Simulation summary

4H-SiC, doped with 10^20.1 cm⁻³ Al, grown at 2200 °C with anion share 1
functional: VASP (PBEsol with hybrid band edges)
log10 of the hole concentration in cm⁻³: 17.72
log10 of the compensating charge density in e/cm³: 17.64
supersaturation of the dopant: -0.206 eV